Computed values

HSE06-D3(BJ)//r2SCAN+rVV10 predicts that the reaction H2(g) + Cl* → H* + HCl(g) (exchange with a surface group; the molecule's H atom bonds to the surface group's Cl atom, and the rest of the molecule stays on the surface) at a surface Al atom on otherwise bare AlN(11-20) surface (with H bonded to a neighboring N, cell area 1.07 nm²) (remark: its k-points omit Γ, so the gap may be too wide) has a computed energy gap of the unreacted thin slab including surface states of 4.35 eV, a slab HOMO energy vs. vacuum before reaction of -6.74 eV, an E_LUMO − E_vac of the slab before reaction of -2.39 eV, a computed energy gap of the reacted thin slab including surface states once any gaseous product has left of 4.14 eV, an E_HOMO (slab, vs. vacuum, after reaction, any gas product removed) of -6.25 eV and a slab ε_LUMO referenced to the vacuum level (after the step, any evolved gas removed) of -2.10 eV.
r2SCAN with HSE06 band edges predicts that W on In's site in InAl3P4 (P-43m) (an ordered alloy) (remark: a further charge may be stable; a charge may not be stable) has a highest thermodynamically stable charge state of 2 e.
r2SCAN meta-GGA predicts that interstitial H near the interface of HfO2 on Ge(001) (2.3 Å into the Ge from interface 2, the lower (001) face of Ge against HfO2, bonded to 2 Ge at charge +1, bonded to 1 Ge at charge -1, Fermi level at the VBM of Ge, against H2 molecules) (remark: one site in one model; its depth differs with its charge; not checked against measurements) has a defect formation energy in charge state -1 of 0.45 eV.
RPBE//rev-vdW-DF2 predicts that the HF* to F* + H* step over Al-terminated D023 ZrAl3(110) has an intrinsic activation energy of the surface step, from the adsorbed reactant of 0.18 eV and an apparent activation barrier, referenced to the gas-phase reactant of 0.10 eV.
TASK on r2SCAN geometries gives wurtzite CdSe (P63mc) with Cl on 2.78% of the Se sites (4.9×10²⁰ cm⁻³) (periodic array of neutral dopants, at the undoped r2SCAN+rVV10 lattice, no spin-orbit coupling) (remark: the same calculation in HSE06 missed its lab check) a height of the Fermi level above the valence band top of 2.970 eV, a doping-induced increase in optical bandgap of 1.033 eV, an electron optical effective mass of 0.346 m_e and a bare plasma energy of 1.40 eV.
optB88-vdW//rev-vdW-DF2 gives the elementary step Ni(CH2CHCH2)2(ads) → Ni(CH2CHCH2)(CH2CCH2)(ads) + H(ads) on SiCl-precovered (8.6 nm⁻²) δ-Ni2Si(100) with Ni termination, indexed in the b < a < c setting (A = 1.05 nm²) (remark: the same calculation in rev-vdW-DF2 missed its lab check on clean surfaces' barriers; the layer has a lower arrangement that the search missed; the surface itself rearranges; the layer rearranges into a higher form than its reference, and a lower one may exist; the barrier may be too low, as DFT didn't follow the whole path) an intrinsic activation energy of the surface step, from the adsorbed reactant of 4.70 eV and an apparent activation barrier, referenced to the gas-phase reactant of 4.03 eV.
transition-state theory on HSE06-D3(BJ)//r2SCAN+rVV10 with a ωB97M-V cluster correction gives the reaction Si2H6(g) → SiH3* + SiH3* (dissociative adsorption; SiH3 goes to the Ge atom and SiH3 to the Ga atom) at the two atoms of one dimer (bare Ge and bare Ga) on hydrogen-passivated (2×1) reconstruction of the germanium (001) surface, outside the reaction site (surface supercell of 2.56 nm²) (remark: r2SCAN+rVV10 missed its lab check on barriers) a log10(rate/s⁻¹) per free site from the gas at 1 Torr, 300 °C of -0.8, a log10(rate/s⁻¹) per free site from the gas at 1 Torr, 400 °C of -0.3, a log10(rate/s⁻¹) per free site from the gas at 1 Torr, 500 °C of 0.0, a log10 k (s⁻¹) for barrier crossing from the adsorbed state, 300 °C of 5.7, a log10 k (s⁻¹) for barrier crossing from the adsorbed state, 400 °C of 6.7 and a log10 k (s⁻¹) for barrier crossing from the adsorbed state, 500 °C of 7.5.
rev-vdW-DF2 gives C2H2 on Rh(100) a d_min(C–Rh), adsorbate C to surface Rh of 2.06 angstrom, a C–H bond length in the adsorbate of 1.10 angstrom and an intramolecular C–C bond length of the adsorbed species of 1.41 angstrom.
r2SCAN+rVV10 gives SiMe3(NMe2) adsorbed on Si(100)-(2×1), with one Br on each dimer atom (non-dissociative adsorption, θ = 0.85 nm⁻²) (remark: not checked against measurements) an energy of adsorption, negative when adsorption is favorable of -0.55 eV.
r2SCAN meta-GGA predicts that a periodically ordered alloy containing 1 Si_P per 8 P lattice sites in indium monophosphide (InP) (#216) (charge-neutral In8P7Si cell with F-43m symmetry, under [111] uniaxial tensile stress, remaining stresses zero) has a deformation energy ΔE at 1% strain in tension of 0.7 meV atom⁻¹, a deformation energy ΔE at 2.5% strain in tension of 4.2 meV atom⁻¹, a deformation energy ΔE at 5% strain in tension of 17.1 meV atom⁻¹, a deformation energy ΔE at 7.5% strain in tension of 39.1 meV atom⁻¹, a deformation energy ΔE at 10% strain in tension of 69.8 meV atom⁻¹ and a deformation energy ΔE at 12.5% strain in tension of 108.0 meV atom⁻¹.
LC-ωPBE-D3(BJ)/SMD//B3LYP-D4 predicts that the aqueous reaction S(O)2(OH)(OOH) + SiH(OH)(SiH3)2 → H2SO4 + Si(OH)2(SiH3)2 (undissociated molecules at 1 mol/L in pure water, no explicit solvent) (remark: checked against only a few measurements) has a ΔG of reaction (25 °C) of -456.9 kJ/mol.
r2SCAN ΔSCF on r2SCAN+rVV10 geometries predicts that a Br atom (in AlBr; bonded to Al) of the adsorbed product of the step O-H* + O-AlBr2* → (O)2AlBr* + HBr (earlier: AlBr3 monomer binds at O-H and loses Br as HBr) on hydroxylated α-Al2O3(0001) slab carrying 15.3 bridging OH groups per square nanometer of surface (0.73 nm⁻² coverage) (remark: not checked against measurements; the product may have lower forms) has a chemical shift ΔEb of the bromine 3d5/2 binding energy relative to bromine bonded to aluminum in AlBr3 vapour of -3.19 eV, an initial-state contribution to the bromine 3d5/2 chemical shift from bromine bonded to aluminum in AlBr3 vapour of -2.51 eV and a final-state relaxation contribution to the Br 3d5/2 chemical shift from bromine bonded to aluminum in the free AlBr3 molecule of -0.68 eV.
r2SCAN-D4//ωB97X-D3(BJ) predicts that the gas-phase insertion MoH2(EtCp)2 + SiF2 → MoH(SiHF2)(EtCp)2 (remark: the same calculation in ωB97M-V missed its lab check on activation energies; part of the path wasn't followed, so the barrier may be higher) has an enthalpy of the singlet transition state relative to the separated reactants at 298 K of -1.1 kJ/mol.
r2SCAN+rVV10 gives an isolated slab with 8 metal-atom layers built from bulk ferroelectric Pca21 Hf0.5Zr0.5O2 in the (011) orientation (polar axis: c, ordering: alternate Hf and Zr planes, cell area: 37 Å², adsorbed per face: 4 H2O/cell, positive-to-negative face transfer: 1 H⁺/cell) (remark: not checked against measurements) a d_avg(OH–cation) for 3-fold coordination at the positive polar surface of 2.25 angstrom, an average Bader charge qB of OH bridging 3 cations on the positively polarised face of -0.68 e and an avg. Bader partial charge of H2O (bound to 1 cation, positive polar surface) of -0.02 e.
r2SCAN meta-GGA gives a Zn atom (bonded to 4 O; 3.83 Å from the defect) at an O vacancy (charge +2; the missing O was bonded to 4 Zn; nearest metals Zn at 2.3 Å, Zn at 2.4 Å, Zn at 2.6 Å, Zn at 3.3 Å and Zn at 3.4 Å) in amorphous GaZnO_x (Ga/Zn = 1/5) (remark: such values missed their lab check; a learned potential made the glass) a ⁶⁷Zn quadrupole coupling constant (C_Q) of -16.5 MHz and a η (EFG) of 0.81.
ωB97X-D3(BJ) predicts that the protolytic cleavage of a ligand from InCl3 by CH3C(O)OH yielding In(CH3C(O)O)Cl2 and HCl in the gas phase has an activation entropy at 298 K and 1 bar relative to the separated reactants on the singlet surface of -160.3 J/(mol K) and a ZPVE term in the enthalpy barrier for the singlet channel with respect to infinitely separated reactants of -7.9 kJ/mol.
RPBE//rev-vdW-DF2 gives the reaction SiH2Cl2* → SiH2Cl* + Cl* on Si-terminated CoSi2(111) precovered with 3.4 (EtCp) per nm² (1.49 nm² cell) (remark: the layer rearranges into a lower form than its reference; the layer has a lower arrangement that the search missed; only an estimate, as no saddle converged) an activation energy of the reverse reaction from the separately adsorbed products of 1.43 eV.
r2SCAN molecular dynamics predicts that the recoil ejection of HfF from the surface of m-HfO2(-111) (bare, then O exchanged for 2 F, 0.8/nm²) (collective outward surface-normal recoil of 22.75 eV on HfF with its co-shared ligands, 6 Hf-O and 2 F-Hf substrate bonds, Hf 1.59 Å below the highest atom, 1.31 nm² cell, 0 K, one trajectory, ejecta = kicked atoms and ligands that came along, less those that separated) (remark: may be off, as the trajectory didn't conserve energy well) has a vertical rise of the escaping fragment at 12.67 fs of 0.59 angstrom, a vertical rise of the escaping fragment at 22.8 fs of 1.03 angstrom, a vertical rise of the escaping fragment at 35.78 fs of 1.55 angstrom, a vertical rise of the escaping fragment at 49.22 fs of 2.04 angstrom, a vertical rise of the escaping fragment at 64.9 fs of 2.55 angstrom and a vertical rise of the escaping fragment at 82.01 fs of 3.04 angstrom.
TASK on r2SCAN geometries predicts that the F-43m BP host with beryllium incorporated at 1.56% of the boron lattice positions (6.7×10²⁰ cm⁻³) (neutral dopants in a periodic supercell, undoped r2SCAN lattice parameters, without SOC) (remark: not checked against measurements) has a rigid-band EV − EF of the undoped host at the same hole density of 0.260 eV and a DOS(EF) of the pristine host under equivalent rigid-band hole doping of 4e+21 per eV per cm³.
ωB97M-V/SMD//B3LYP-D4 predicts that the aqueous-phase H2O2 oxidation of the Si(SiH3)2(OH)-SiH3 cluster model of Si at its Si-Si bond (4 additional explicit water molecules, 1 M etchant, stepwise oxidation) (remark: this method missed its lab check; in ωB97M-V/SMD it lies below a neighboring minimum, so is no barrier from that side) has a ΔG_TS1 referenced to the separate reactants (Si–O bond making and H transfer, T = 25 °C) of 74.1 kJ/mol.
rev-vdW-DF2 gives substitutional Si on the Se site in a freestanding pentagonal PdSe2 monolayer (remark: a lower bound, as the guest's own compounds aren't counted; not checked against measurements) an E_form of the neutral defect, Se-rich, Si reference: diamond-structure bulk of 0.52 eV and an E_form of the neutral defect, Pd-rich, Si reference: diamond-structure bulk of 0.33 eV.
DD-PBE0 on HSE06 geometries predicts that a defect pair of a Si atom occupying a Ge lattice site and an Al atom occupying a Ge lattice site in rutile germanium oxide (#136) (charge 0, spin 1/2, about Cs symmetry, nucleus: Ge with 6 O at 1.83 to 2.02 Å, 2.02 Å from the atom with the most spin) has a germanium-73 quadrupole coupling constant (QCC) of 26.2 MHz and a net unpaired spin inside the atomic Voronoi polyhedron of -0.007 electrons.
r2SCAN meta-GGA predicts that ruthenium oxide (RuO2) (#136) (rutile-type, pulled along [110] with all other stress components at zero) (remark: run without spin, though a magnetic state lies lower at the highest stress) has a lateral strain normal to both the tensile axis and [001] at 1% elongation of 0.0 % and a lateral strain normal to both the tensile axis and [001] at 2.5% elongation of 0.1 %.
ωB97X-D3(BJ) gives the gas-phase oxidative addition Rh(EtCp) + H2O → RhH(EtCp)(OH) a ΔrS(298 K, 1 bar) of -168.0 J/(mol K) and a vibrational zero-point term in ΔrH of 5.8 kJ/mol.